Simulation summary

| Formula | Symmetry | System | Method | Formation energy [eV] |
|---|---|---|---|---|
| LiC | Immm | neutral Li vacancy, 32-atom cell, C-rich | SevenNet-0+D3(BJ) (machine-learned potential) | 2.78 |